[r²SCAN+rVV10] bare Ta(110) surface, reaction Ti(NMe2)4 → Ti(NMe2)3* + NMe2* (dissociative adsorption), lateral cell area of 1.23 nm²: transition-state interatomic distance of the Ti–N bond broken in the reaction = 2.75 angstrom, lower bound on ν_imag at the transition state = 82 cm⁻¹